Simulation summary

Crystal & System & Method & Remark & Defect-induced shift of the same atom's O K-edge onset [eV] & O K-edge XAS centroid shift vs. the same atom in the defect-free structure [eV] \\
\hline
a-InGaZnO4 obtained at a quenching rate of 270 K ps⁻¹ & O atom (of a hydroxyl; neighbours Ga at 2.06 Å (which has 5 O), Zn at 2.14 Å (5 O), In at 2.17 Å (6 O); H at 0.964 Å; 0.96 Å from the defect) at interstitial H (charge +1; as a hydroxyl; nearest metals Ga at 2.3 Å, In at 2.5 Å, Ga at 2.5 Å, Zn at 2.6 Å and Ga at 2.7 Å) & LAK with a full core hole on r²SCAN geometries & such values missed their lab check; a learned potential made the glass & 1.90 & 1.20 \\